Task: estimate the mBJ result for Cd3Mg4O7 (Imm2) (-0.5% uniaxial strain along [010]).
Answer: mh* (harmonic average over directions) 1.787 m_0

Task: estimate the WC result for ScInGa2O6 (No. 156) (+1% equibiaxial strain in (0001)).
Answer: calculated minimum vertical band gap 1.828 eV

Task: estimate the vdW-DF result for InAlO3 (No. 74) (remark: without LO-TO splitting).
Answer: highest phonon wavenumber at q = 0 (without LO–TO splitting) 677 1/cm

Task: estimate the GFN1-xTB (tight binding) result for Co3IrSi4 (No. 146).
Answer: lowest Γ-point phonon frequency excluding acoustic modes (imaginary reported as negative) 123.8 1/cm

Task: estimate the DFT (PBE) result for PbZn3SeSTe2 (No. 8) (using the CdZn3SeSTe2 cell parameters).
Answer: mean nearest-neighbour (NN) spacing 2.501 Å and average Pb-site bond length (4 nearest neighbors) 2.900 Å

Q: What does r2SCAN+D3(BJ)-ATM+SOC give for MoNbN (No. 156)?
A: The mean density of states in a window of roughly ±0.2 eV centred on EF is 0.605 states/eV per atom and the average band velocity magnitude at EF is 5.637 10⁵ m/s.

Q: What does PBE+D3 give for Cd2SeTe (P3m1)?
A: The average volume per atom is 32 Å³ per atom.

Task: estimate the optB88-vdW result for TiS2 (P-3m1) (remark: without LO-TO splitting).
Answer: highest phonon wavenumber at q = 0 (without LO–TO splitting) 356 1/cm